Relaxed structures from a DFT study of an O vacancy near the interface of monoclinic ZrO2(001) on amorphous SiO2

They can include metastable forms and reference structures, such as a clean host or a free molecule. Learned potentials proposed many of the starting structures, and made any amorphous part.

A periodic cell (O177Si39Zr50, charge -2), relaxed in r2SCAN:
266
Lattice="11.5549 0 0 0.1303 11.6515 0 0 0 26.6745" pbc="T T T"
O 0.553 4.096 0.039
O 10.62 1.831 0.094
O 2.91 8.678 0.114
O 8.011 8.892 0.102
O 3.491 11.407 0.058
O 1.175 6.8 0.174
O 6.219 4.25 0.298
O 2.8 2.298 0.454
O 9.771 5.347 0.529
O 0.603 9.388 0.498
O 7.52 0.246 0.625
Zr 5.737 11.494 0.706
O 5.396 7.039 0.898
Zr 10.083 9.068 1
Zr 3.45 6.744 1.134
Zr 0.817 2.257 1.249
Zr 7.848 4.522 1.23
Zr 9.207 0.785 1.405
Zr 4.796 3.249 1.399
Zr 0.178 5.617 1.586
Zr 2.45 10.181 1.553
Zr 6.842 8.016 1.675
O 1.218 0.326 1.769
O 8.401 2.703 1.799
O 5.907 9.804 1.887
O 10.758 7.414 2.012
O 5.529 1.449 2.375
O 10.214 10.77 2.405
O 7.805 6.203 2.454
O 0.908 3.804 2.575
O 3.33 8.475 2.614
O 8.695 8.724 2.728
O 10.907 1.751 2.755
O 6.378 4.017 2.83
O 1.814 6.351 2.783
O 3.911 11.08 2.772
O 3.598 2.914 3.19
O 10.412 5.158 3.24
O 8.207 0.554 3.29
O 1.262 9.836 3.274
O 5.967 7.669 3.561
Zr 0.23 0.005 3.677
Zr 7.216 2.306 3.716
Zr 2.685 4.655 3.728
Zr 9.584 7.026 3.735
Zr 4.892 9.446 3.779
Zr 4.022 1.084 4.02
Zr 8.757 10.38 4.109
Zr 10.949 3.387 4.177
Zr 6.353 5.736 4.166
Zr 1.835 8.023 4.166
O 1.969 0.815 4.416
O 8.937 3.042 4.541
O 6.729 10.137 4.483
O 4.371 5.408 4.555
O 11.328 7.629 4.579
O 5.908 1.338 5.06
O 1.293 3.651 5.143
O 8.279 5.973 5.129
O 10.642 10.638 5.072
O 3.727 8.305 5.224
O 11.255 1.473 5.374
O 6.665 3.81 5.416
O 2.068 6.142 5.435
O 9.027 8.457 5.396
O 4.429 10.843 5.373
O 3.622 2.114 5.903
O 10.568 4.447 5.986
O 1.387 9.049 5.959
O 8.359 11.414 5.952
O 6.006 6.637 6.097
Zr 1.613 1.767 6.322
Zr 6.345 11.059 6.335
Zr 8.542 4.096 6.388
Zr 3.95 6.415 6.426
Zr 10.943 8.69 6.374
Zr 9.988 0.428 6.739
Zr 5.36 2.786 6.746
Zr 0.778 5.109 6.81
Zr 7.751 7.401 6.805
Zr 3.148 9.742 6.775
O 2.183 11.556 7.084
O 9.065 2.268 7.186
O 4.416 4.577 7.209
O 6.793 9.21 7.151
O 11.417 6.916 7.275
O 6.252 1.072 7.697
O 10.969 10.374 7.683
O 1.663 3.398 7.762
O 8.639 5.713 7.818
O 4.036 8.035 7.834
O 0.115 1.301 8.005
O 7.073 3.652 8.037
O 4.835 10.608 7.982
O 2.469 5.97 8.086
O 9.437 8.264 8.081
O 2.016 9.384 8.546
O 8.884 0.088 8.566
O 4.282 2.442 8.579
O 11.227 4.75 8.676
O 6.708 7.098 8.737
Zr 1.107 11.21 8.933
Zr 7.977 1.902 8.963
Zr 3.35 4.251 9.036
Zr 5.724 8.881 8.999
Zr 10.316 6.578 9.125
Zr 4.745 0.609 9.33
Zr 0.165 2.932 9.426
Zr 9.457 9.922 9.388
Zr 7.177 5.256 9.489
Zr 2.521 7.626 9.494
O 2.736 0.23 9.744
O 7.468 9.6 9.797
O 9.717 2.463 9.945
O 5.139 4.943 9.931
O 0.534 7.193 9.973
O 6.637 0.839 10.312
O 11.337 10.217 10.259
O 2.044 3.192 10.376
O 9.049 5.447 10.498
O 4.445 7.816 10.467
O 0.471 0.997 10.618
O 7.374 3.336 10.591
O 5.198 10.315 10.584
O 2.839 5.663 10.688
O 9.774 7.995 10.814
O 4.356 1.637 11.139
O 2.116 8.957 11.162
O 9.034 11.064 11.198
O 11.343 3.903 11.338
Zr 2.333 1.221 11.602
O 6.766 6.175 11.608
Zr 9.281 3.657 11.664
Zr 4.749 5.966 11.69
Zr 7.123 10.538 11.68
Zr 0.116 8.346 11.771
Zr 10.69 0.001 11.895
Zr 6.188 2.214 11.851
Zr 3.869 9.554 11.958
Zr 1.574 4.632 12.087
Zr 8.495 7.079 12.435
O 7.601 8.826 12.457
O 3.064 11.253 12.451
O 5.048 3.869 12.588
O 1.475 6.971 12.632
O 11.071 9.941 12.78
O 9.701 1.658 12.935
O 2.571 2.907 12.945
O 7.261 0.676 12.98
O 4.004 7.828 13.117
O 0.687 0.646 13.243
O 7.655 3.1 13.157
O 9.448 4.971 13.194
O 5.51 10.598 13.174
O 3.31 5.476 13.347
O 10.578 7.131 13.278
Si 4.036 3.1 13.614
O 4.787 1.588 13.712
Si 8.29 1.724 13.737
O 0.502 4.85 13.736
Si 2.723 6.961 13.651
Si 10.69 5.636 14.007
Si 5.046 0.038 14.312
O 1.576 9.882 14.338
O 8.161 7.001 14.465
Si 0.818 11.355 14.537
O 3.945 3.578 15.117
O 2.269 7.452 15.144
O 3.944 11.095 15.145
O 10.868 11.102 15.147
O 8.205 1.687 15.372
O 6.131 0.236 15.491
O 10.511 5.429 15.617
Si 1.595 8.851 15.604
O 9.03 9.199 15.679
O 1.514 0.362 15.797
Si 8.321 7.73 15.868
O 11.605 8.728 16.062
Si 10.431 9.863 16.102
Si 6.893 1.379 16.316
Si 2.913 11.168 16.363
O 5.99 2.725 16.557
Si 4.602 3.585 16.57
O 6.869 7.899 16.55
O 2.459 9.643 16.746
O 4.781 5.148 16.934
Si 10.368 5.91 17.141
O 9.152 6.968 17.074
O 3.479 2.942 17.535
O 3.416 0.276 17.633
O 0.188 6.613 17.634
O 10.321 10.443 17.597
O 4.635 7.739 17.733
O 7.228 0.761 17.779
Si 6.14 8.365 17.892
Si 4.23 6.191 18.046
O 6.361 9.959 17.983
O 10.127 4.743 18.291
O 2.646 6.065 18.258
Si 3.062 1.659 18.405
O 1.488 1.659 18.745
Si 7.073 11.165 18.797
Si 1.209 6.454 18.865
Si 10.128 10.711 19.161
O 6.676 7.765 19.317
O 4.989 5.738 19.399
O 8.523 10.788 19.451
O 10.772 0.424 19.551
O 3.981 1.732 19.716
O 1.319 7.834 19.681
Si 10.806 4.44 19.763
O 0.633 5.291 19.836
Si 0.376 1.488 19.916
O 11.163 2.895 20.042
O 10.834 9.518 20.012
O 5.989 11.494 19.953
Si 6.172 6.496 20.186
O 7.421 5.51 20.399
O 1.826 10.251 20.502
Si 0.734 9.04 20.56
Si 4.833 0.818 20.73
O 9.839 4.869 20.99
O 1.182 1.024 21.267
O 5.829 1.798 21.523
O 3.689 0.022 21.599
Si 8.373 5.045 21.622
O 5.524 6.881 21.63
Si 2.213 11.356 21.645
O 5.252 4.267 22.105
O 0.587 8.585 22.109
O 7.775 3.625 22.193
Si 6.267 3.045 22.436
Si 5.09 5.763 22.728
O 8.364 6.22 22.756
O 1.749 10.71 23.075
O 3.613 5.934 23.298
Si 0.783 9.429 23.482
O 6.114 2.45 23.938
O 6.1 5.868 23.982
O 10.898 9.908 24.005
Si 7.492 6.653 24.08
O 7.213 8.222 24.308
O 10.219 0.693 24.388
O 1.733 4.684 24.403
O 11.349 2.982 24.462
O 8.39 10.464 24.538
O 3.588 1.398 24.625
O 1.385 8.495 24.648
Si 3.244 5.154 24.691
O 10.819 5.515 24.802
Si 4.858 2.401 24.948
O 4.193 3.859 24.9
Si 9.911 10.848 24.864
Si 0.349 4.363 25.114
Si 11.211 1.599 25.254
O 8.264 6.066 25.375
Si 7.369 9.482 25.353
O 1.155 1.018 25.644
Si 9.816 6.255 25.838
O 6.037 10.278 25.752
Si 2.777 1.075 26.004
O 3.479 6.042 25.962
O 10.238 7.777 26.034
Si 1.413 8.293 26.259
O 5.294 1.854 26.413
O 10.067 10.839 26.474

A periodic cell (O177Si39Zr50, charge -1, net moment 1 μB), relaxed in r2SCAN:
266
Lattice="11.5549 0 0 0.1303 11.6515 0 0 0 26.6745" pbc="T T T"
O 0.56 4.079 0.033
O 10.628 1.822 0.094
O 2.926 8.68 0.122
O 8.023 8.889 0.102
O 3.499 11.398 0.069
O 1.196 6.802 0.177
O 6.223 4.239 0.302
O 2.809 2.285 0.46
O 9.782 5.334 0.537
O 0.617 9.385 0.494
O 7.528 0.252 0.614
Zr 5.752 11.487 0.687
O 5.403 7.045 0.875
Zr 10.096 9.057 0.993
Zr 3.442 6.721 1.12
Zr 0.826 2.251 1.242
Zr 7.855 4.517 1.226
Zr 9.216 0.778 1.396
Zr 4.795 3.243 1.389
Zr 0.202 5.607 1.574
Zr 2.456 10.171 1.554
Zr 6.84 8.009 1.651
O 1.226 0.318 1.78
O 8.405 2.697 1.805
O 5.925 9.809 1.899
O 10.776 7.413 2.022
O 5.529 1.451 2.375
O 7.807 6.204 2.445
O 10.221 10.769 2.407
O 0.909 3.791 2.577
O 3.324 8.473 2.627
O 8.706 8.717 2.731
O 10.913 1.744 2.757
O 6.384 4.013 2.835
O 1.804 6.357 2.807
O 3.915 11.072 2.784
O 3.594 2.909 3.183
O 10.419 5.154 3.242
O 8.205 0.545 3.284
O 1.254 9.823 3.277
O 5.967 7.667 3.55
Zr 0.23 0.002 3.674
Zr 7.221 2.299 3.708
Zr 2.697 4.66 3.709
Zr 9.591 7.017 3.721
Zr 4.898 9.439 3.773
Zr 4.024 1.085 4.01
Zr 8.755 10.375 4.096
Zr 10.954 3.388 4.168
Zr 6.341 5.734 4.151
Zr 1.821 8.018 4.16
O 1.97 0.808 4.423
O 8.941 3.037 4.546
O 6.732 10.121 4.495
O 4.377 5.376 4.592
O 11.334 7.607 4.601
O 5.904 1.332 5.058
O 1.29 3.659 5.148
O 8.266 5.977 5.122
O 10.63 10.639 5.068
O 3.697 8.32 5.217
O 11.257 1.468 5.375
O 6.668 3.803 5.424
O 9.04 8.45 5.409
O 4.427 10.826 5.379
O 2.085 6.149 5.46
O 3.621 2.123 5.9
O 1.38 9.083 5.947
O 8.354 11.426 5.944
O 10.568 4.459 5.983
O 6.004 6.659 6.095
Zr 1.614 1.767 6.315
Zr 6.347 11.061 6.33
Zr 8.545 4.098 6.376
Zr 3.961 6.408 6.437
Zr 10.948 8.688 6.377
Zr 9.983 0.425 6.727
Zr 5.356 2.783 6.737
Zr 0.778 5.107 6.802
Zr 7.754 7.405 6.797
Zr 3.143 9.743 6.778
O 2.187 11.559 7.095
O 9.071 2.275 7.198
O 4.435 4.586 7.235
O 6.792 9.211 7.156
O 11.427 6.923 7.293
O 6.25 1.079 7.697
O 10.961 10.379 7.682
O 1.66 3.401 7.764
O 8.633 5.719 7.809
O 4.029 8.04 7.835
O 0.111 1.303 8.006
O 7.084 3.657 8.049
O 4.836 10.61 7.985
O 2.473 5.967 8.103
O 9.439 8.262 8.09
O 2.002 9.376 8.548
O 8.865 0.082 8.554
O 4.275 2.44 8.578
O 11.215 4.745 8.671
O 6.7 7.092 8.743
Zr 1.1 11.213 8.933
Zr 7.98 1.898 8.955
Zr 3.345 4.247 9.039
Zr 5.717 8.887 9
Zr 10.313 6.578 9.125
Zr 4.733 0.612 9.327
Zr 0.154 2.929 9.417
Zr 9.449 9.927 9.387
Zr 7.152 5.258 9.472
Zr 2.51 7.629 9.499
O 2.729 0.227 9.75
O 7.459 9.595 9.805
O 9.716 2.431 9.968
O 5.143 4.919 9.952
O 0.531 7.166 9.99
O 6.624 0.854 10.31
O 11.326 10.218 10.257
O 2.017 3.202 10.374
O 9.009 5.434 10.466
O 4.439 7.806 10.467
O 0.466 0.998 10.618
O 7.396 3.322 10.599
O 5.187 10.314 10.584
O 2.854 5.641 10.705
O 9.765 7.977 10.816
O 4.341 1.65 11.133
O 2.109 8.955 11.165
O 9.022 11.076 11.19
O 11.326 3.929 11.325
Zr 2.322 1.22 11.607
O 6.749 6.196 11.623
Zr 9.276 3.67 11.664
Zr 4.744 5.977 11.709
Zr 7.114 10.552 11.678
Zr 6.167 2.23 11.847
Zr 0.105 8.345 11.779
Zr 10.68 0.005 11.895
Zr 3.861 9.558 11.963
Zr 1.558 4.641 12.093
O 3.055 11.255 12.449
Zr 8.478 7.107 12.465
O 7.603 8.852 12.475
O 5.024 3.876 12.585
O 1.472 6.961 12.63
O 11.049 9.94 12.771
O 9.688 1.676 12.921
O 2.551 2.921 12.938
O 7.245 0.701 12.962
O 7.653 3.115 13.131
O 4.003 7.818 13.106
O 0.679 0.647 13.235
O 9.433 4.989 13.178
O 5.501 10.613 13.164
O 10.572 7.138 13.283
O 3.301 5.475 13.355
Si 4.015 3.107 13.622
O 4.768 1.595 13.699
Si 8.279 1.74 13.731
O 0.479 4.851 13.728
Si 2.717 6.963 13.658
Si 10.672 5.642 14.015
Si 5.036 0.048 14.312
O 1.566 9.887 14.331
O 8.165 7.014 14.475
Si 0.815 11.364 14.54
O 3.923 3.575 15.123
O 2.265 7.465 15.141
O 3.937 11.097 15.138
O 10.864 11.11 15.142
O 8.195 1.704 15.359
O 6.128 0.253 15.477
O 10.487 5.42 15.615
Si 1.589 8.864 15.607
O 9.027 9.212 15.68
O 1.516 0.375 15.789
Si 8.327 7.743 15.887
O 11.6 8.737 16.061
Si 10.428 9.875 16.108
Si 6.886 1.393 16.315
Si 2.913 11.181 16.365
O 5.984 2.74 16.543
Si 4.595 3.598 16.575
O 6.873 7.893 16.56
O 2.454 9.657 16.743
O 4.775 5.164 16.917
Si 10.375 5.909 17.146
O 9.172 6.984 17.079
O 3.482 2.958 17.549
O 3.426 0.294 17.623
O 0.213 6.594 17.607
O 10.325 10.455 17.6
O 4.64 7.749 17.738
O 7.223 0.771 17.771
Si 6.144 8.373 17.9
Si 4.241 6.199 18.048
O 6.372 9.966 17.97
O 10.128 4.75 18.298
O 2.66 6.071 18.271
Si 3.066 1.669 18.413
O 1.492 1.658 18.745
Si 7.074 11.173 18.793
Si 1.216 6.458 18.859
Si 10.129 10.723 19.166
O 6.683 7.777 19.325
O 5.018 5.734 19.385
O 8.523 10.803 19.448
O 10.774 0.436 19.551
O 3.984 1.735 19.723
O 1.305 7.849 19.658
Si 10.814 4.446 19.769
O 0.637 5.303 19.835
Si 0.382 1.493 19.92
O 5.984 11.492 19.943
O 11.176 2.903 20.044
O 10.83 9.531 20.02
Si 6.188 6.499 20.187
O 7.44 5.519 20.406
O 1.827 10.254 20.5
Si 0.732 9.045 20.556
Si 4.836 0.815 20.732
O 9.852 4.871 21.001
O 1.187 1.026 21.27
O 5.84 1.786 21.525
O 3.692 0.021 21.602
Si 8.385 5.04 21.628
O 5.53 6.875 21.628
Si 2.216 11.357 21.645
O 5.262 4.257 22.101
O 0.594 8.581 22.105
O 7.785 3.618 22.192
Si 6.278 3.036 22.432
Si 5.097 5.752 22.721
O 8.376 6.205 22.775
O 1.75 10.71 23.076
O 3.618 5.916 23.289
Si 0.793 9.423 23.477
O 6.122 2.444 23.937
O 6.101 5.855 23.983
O 10.908 9.89 24.016
Si 7.494 6.636 24.088
O 7.219 8.206 24.314
O 10.229 0.679 24.388
O 1.735 4.682 24.401
O 11.357 2.969 24.457
O 8.398 10.455 24.538
O 3.597 1.377 24.626
O 1.404 8.492 24.645
Si 3.25 5.14 24.681
O 10.818 5.501 24.805
Si 4.864 2.388 24.941
O 4.189 3.84 24.907
Si 9.92 10.835 24.863
Si 0.353 4.351 25.107
Si 11.219 1.588 25.25
Si 7.381 9.469 25.347
O 8.26 6.055 25.396
O 1.163 1.012 25.657
Si 9.817 6.239 25.843
O 6.048 10.266 25.755
Si 2.786 1.063 26.005
O 3.497 6.031 25.95
O 10.245 7.759 26.046
Si 1.434 8.294 26.253
O 5.299 1.842 26.412
O 10.071 10.831 26.477

A periodic cell (O177Si39Zr50, charge +1, net moment 1 μB), relaxed in r2SCAN:
266
Lattice="11.5549 0 0 0.1303 11.6515 0 0 0 26.6745" pbc="T T T"
O 10.631 1.837 0.115
O 0.591 4.107 0.058
O 2.943 8.633 0.093
O 8.036 8.872 0.114
O 3.486 11.379 0.064
O 1.181 6.815 0.195
O 6.238 4.163 0.274
O 2.86 2.28 0.473
O 0.651 9.406 0.497
O 7.537 0.211 0.641
O 9.815 5.353 0.553
Zr 5.77 11.427 0.648
O 5.414 6.953 0.98
Zr 10.111 9.078 0.998
Zr 3.462 6.86 1.1
Zr 0.838 2.246 1.242
Zr 7.858 4.519 1.205
Zr 4.854 3.12 1.334
Zr 9.223 0.781 1.401
Zr 0.17 5.615 1.591
Zr 2.458 10.192 1.563
Zr 6.884 8.007 1.679
O 1.247 0.324 1.791
O 8.411 2.714 1.792
O 5.915 9.763 1.883
O 10.824 7.431 2.048
O 5.545 1.449 2.345
O 10.235 10.78 2.419
O 7.846 6.194 2.458
O 0.964 3.811 2.57
O 3.327 8.481 2.614
O 1.965 6.256 2.711
O 8.72 8.717 2.725
O 10.939 1.759 2.757
O 6.37 4.035 2.805
O 3.937 11.073 2.78
O 3.616 2.934 3.153
O 10.469 5.169 3.248
O 8.231 0.576 3.294
O 1.271 9.825 3.284
O 6.019 7.675 3.567
Zr 0.24 0.013 3.696
Zr 7.235 2.325 3.712
Zr 9.609 7.036 3.745
Zr 2.645 4.599 3.832
Zr 4.924 9.445 3.787
Zr 4.027 1.088 4.022
Zr 8.769 10.396 4.109
Zr 10.955 3.38 4.184
Zr 6.4 5.731 4.175
Zr 1.821 8.019 4.169
O 1.984 0.814 4.42
O 4.379 5.44 4.449
O 8.953 3.062 4.53
O 6.745 10.145 4.469
O 11.373 7.577 4.606
O 5.912 1.352 5.037
O 8.305 5.988 5.133
O 10.652 10.651 5.072
O 1.31 3.665 5.154
O 3.7 8.326 5.19
O 11.276 1.482 5.377
O 6.686 3.821 5.404
O 2.103 6.125 5.434
O 9.074 8.456 5.396
O 4.445 10.835 5.371
O 3.624 2.144 5.872
O 1.399 9.074 5.922
O 8.368 11.419 5.941
O 10.586 4.441 5.989
O 6.019 6.625 6.085
Zr 1.625 1.748 6.349
Zr 6.361 11.059 6.342
Zr 8.559 4.098 6.405
Zr 3.983 6.417 6.429
Zr 10.963 8.69 6.398
Zr 5.372 2.783 6.741
Zr 9.995 0.425 6.751
Zr 0.775 5.116 6.849
Zr 7.773 7.409 6.82
Zr 3.162 9.742 6.788
O 6.792 9.201 7.126
O 2.205 11.555 7.086
O 9.076 2.272 7.185
O 4.418 4.58 7.172
O 11.445 6.931 7.299
O 6.255 1.071 7.681
O 10.975 10.367 7.681
O 1.659 3.39 7.758
O 8.646 5.711 7.81
O 4.044 8.026 7.807
O 0.123 1.286 8.006
O 7.085 3.653 8.038
O 4.844 10.6 7.977
O 2.483 5.961 8.086
O 9.442 8.258 8.078
O 8.879 0.083 8.548
O 2.015 9.369 8.53
O 4.285 2.443 8.554
O 11.23 4.749 8.674
O 6.719 7.095 8.727
Zr 7.985 1.896 8.969
Zr 3.353 4.246 9.04
Zr 5.723 8.884 9.011
Zr 1.111 11.203 8.955
Zr 10.312 6.582 9.154
Zr 4.734 0.611 9.334
Zr 0.159 2.922 9.436
Zr 9.456 9.922 9.405
Zr 7.159 5.26 9.493
Zr 2.514 7.623 9.514
O 2.733 0.234 9.738
O 7.461 9.605 9.783
O 5.146 4.922 9.925
O 9.719 2.431 9.954
O 0.539 7.157 9.993
O 6.63 0.859 10.299
O 11.339 10.222 10.257
O 2.032 3.209 10.364
O 4.452 7.81 10.449
O 9.026 5.431 10.462
O 0.474 1.002 10.62
O 7.404 3.323 10.597
O 5.191 10.318 10.577
O 2.866 5.648 10.694
O 9.773 7.988 10.798
O 4.344 1.65 11.12
O 2.121 8.947 11.154
O 9.028 11.073 11.181
O 11.333 3.91 11.323
Zr 2.326 1.224 11.623
O 6.755 6.182 11.597
Zr 9.282 3.66 11.681
Zr 4.747 5.968 11.716
Zr 7.115 10.559 11.681
Zr 0.111 8.343 11.791
Zr 10.685 0.008 11.909
Zr 6.17 2.228 11.855
Zr 3.877 9.553 11.969
Zr 1.564 4.644 12.103
O 7.585 8.846 12.449
O 3.052 11.245 12.426
Zr 8.472 7.106 12.49
O 5.026 3.88 12.565
O 1.479 6.953 12.624
O 11.036 9.932 12.762
O 9.689 1.682 12.912
O 2.561 2.925 12.941
O 7.255 0.7 12.952
O 7.654 3.111 13.131
O 4.016 7.791 13.082
O 0.687 0.638 13.233
O 9.431 4.99 13.175
O 5.5 10.624 13.152
O 3.301 5.463 13.346
O 10.569 7.134 13.27
Si 4.026 3.121 13.628
O 4.773 1.602 13.689
Si 8.283 1.737 13.738
O 0.473 4.847 13.717
Si 2.723 6.955 13.658
Si 10.671 5.643 14.018
Si 5.04 0.052 14.316
O 1.565 9.878 14.318
O 8.153 7.021 14.474
Si 0.82 11.357 14.546
O 3.967 3.611 15.119
O 2.271 7.46 15.131
O 3.935 11.095 15.122
O 10.863 11.103 15.127
O 8.204 1.696 15.359
O 6.138 0.251 15.469
O 10.49 5.428 15.611
Si 1.588 8.857 15.601
O 9.024 9.206 15.67
O 1.521 0.365 15.789
Si 8.319 7.744 15.899
O 11.597 8.731 16.045
Si 10.424 9.87 16.102
Si 6.896 1.383 16.323
Si 2.92 11.17 16.362
O 5.994 2.726 16.549
Si 4.611 3.592 16.589
O 6.867 7.882 16.574
O 2.459 9.645 16.731
O 4.806 5.144 16.971
Si 10.374 5.909 17.149
O 9.169 6.979 17.076
O 3.473 2.934 17.519
O 3.435 0.277 17.619
O 0.206 6.602 17.611
O 10.323 10.452 17.59
O 4.633 7.737 17.746
O 7.234 0.754 17.771
Si 6.133 8.366 17.914
O 6.366 9.958 17.969
Si 4.234 6.19 18.075
O 10.128 4.74 18.285
O 2.651 6.051 18.254
Si 3.059 1.654 18.397
O 1.485 1.634 18.73
Si 7.076 11.158 18.794
Si 1.216 6.447 18.856
Si 10.127 10.709 19.16
O 4.974 5.758 19.446
O 6.659 7.785 19.352
O 8.523 10.78 19.448
O 10.77 0.419 19.554
O 3.974 1.729 19.708
O 1.323 7.831 19.667
Si 10.816 4.431 19.753
O 0.634 5.292 19.831
Si 0.378 1.479 19.907
O 5.985 11.485 19.942
O 11.176 2.89 20.033
O 10.837 9.512 20.002
Si 6.165 6.514 20.222
O 7.418 5.53 20.43
Si 0.737 9.035 20.543
O 1.833 10.243 20.502
Si 4.83 0.81 20.712
O 9.848 4.855 20.983
O 1.185 1.021 21.263
O 5.827 1.801 21.495
O 3.694 0.024 21.603
Si 8.389 5.027 21.616
Si 2.22 11.357 21.632
O 5.537 6.874 21.689
O 0.586 8.582 22.101
O 7.779 3.613 22.187
O 5.241 4.252 22.166
Si 6.278 3.026 22.416
Si 5.117 5.752 22.779
O 8.415 6.172 22.793
O 1.754 10.716 23.077
O 3.666 5.947 23.428
Si 0.799 9.429 23.458
O 6.148 2.385 23.915
O 6.141 5.83 24.032
O 10.925 9.889 24.041
Si 7.534 6.606 24.09
O 7.269 8.181 24.315
O 10.235 0.686 24.407
O 1.772 4.618 24.416
O 11.325 2.996 24.487
O 3.603 1.343 24.622
O 1.407 8.491 24.639
O 8.411 10.458 24.561
Si 3.278 5.069 24.738
O 10.873 5.54 24.827
Si 4.895 2.326 24.906
O 4.235 3.784 24.933
Si 9.936 10.838 24.869
Si 0.374 4.36 25.119
Si 11.21 1.608 25.262
Si 7.411 9.44 25.337
O 8.292 6.05 25.425
O 1.165 1.067 25.699
O 6.057 10.21 25.747
Si 9.849 6.257 25.849
Si 2.796 1.058 26.002
O 3.445 5.83 26.121
O 10.274 7.779 26.07
Si 1.408 8.294 26.234
O 5.33 1.764 26.385
O 10.083 10.836 26.493
